Crystal; Symmetry; Method; V/N [Å3/atom]
Au2VNb; P4/mmm; mBEEF; 15.9